First-principles data

Within r2SCAN+rVV10, UAg2Ca2S6 [C2/m, monoclinic] is found to have a hole mass (at 11° from c) of 0.40 m_e, a hole mass (along b) of 2.0 m_e and a hole mass (at 11° from the normal to the bc plane) of 2.1 m_e. Within r2SCAN+rVV10, C6H14CuN2O6 [P21, monoclinic] is found to have a hole mass (along b) of 3.2 m_e and a hole mass (along a) of 16 m_e. Within DFT-r2SCAN, K2Hf(AsO4)2 [P-3] is found to have a hole mass (in the ab plane) of 14 m_e and a hole mass (along c) of 7.2 m_e. RaCs6Br8 [R-3, rhombohedral] was studied in r2SCAN+rVV10, where its hole mass (in the ab plane) equals 9.3 m_e. Within DFT-r2SCAN, SnZnF4 [C2/c, monoclinic] is found to have a hole mass (at 20° from [101]) of 1.7 m_e, a hole mass (along b) of 1.8 m_e and a hole mass (at 4° from [10−1]) of 7.1 m_e. Within r2SCAN+rVV10, C12H22CoN4O6 [P-1] is found to have a hole mass (at 3° from a) of 19 m_e. Within r2SCAN+rVV10, PdRbHCl6 [P-1, triclinic] is found to have a hole mass (at 29° from [110]) of 1.2 m_e and a hole mass (along c) of 1.9 m_e. Within DFT-r2SCAN, InAuS2 [P2/c, monoclinic] is found to have a hole mass (at 10° from the normal to the ab plane) of 0.27 m_e, a hole mass (along b) of 1.2 m_e and a hole mass (at 10° from a) of 1.6 m_e. Within DFT-r2SCAN, UNiBaS4 [P-1, triclinic] is found to have a hole mass (at 10° from a) of 1.0 m_e, a hole mass (at 5° from [01−1]) of 4.6 m_e and a hole mass (at 15° from [1−1−1]) of 23 m_e. Within r2SCAN+rVV10, Tl2CaCl3F [Immm] is found to have a hole mass (along b) of 0.64 m_e, a hole mass (along a) of 0.66 m_e and a hole mass (along c) of 2.9 m_e. BaLi2Cl4 [I-42d, tetragonal] was studied in r2SCAN+rVV10, where its hole mass (in the ab plane) equals 11 m_e and its hole mass (along c) equals 3.4 m_e. LiGdP2S6 [P-1] was studied in DFT-r2SCAN, where its hole mass (at 16° from [110]) equals 1.2 m_e, its hole mass (at 9° from [1−10]) equals 2.6 m_e and its hole mass (at 12° from c) equals 7.1 m_e. Within r2SCAN+rVV10, C13H9ClN2O4 [P-1, triclinic] is found to have a hole mass (at 22° from the normal to the bc plane) of 14 m_e and a hole mass (at 18° from [11−1]) of 29 m_e. ZrMn2Se4 [P4122, tetragonal] was studied in DFT-r2SCAN, where its hole mass (in the ab plane) equals 0.68 m_e and its hole mass (along c) equals 3.1 m_e. Cd2TeSe [R3m] was studied in r2SCAN+rVV10, where its hole mass (in the ab plane) equals 0.40 m_e and its hole mass (along c) equals 2.3 m_e. C9H6FNO3S [P-1, triclinic] was studied in r2SCAN+rVV10, where its hole mass (at 3° from b) equals 2.6 m_e, its hole mass (at 8° from a) equals 9.4 m_e and its hole mass (at 5° from the normal to the ab plane) equals 43 m_e.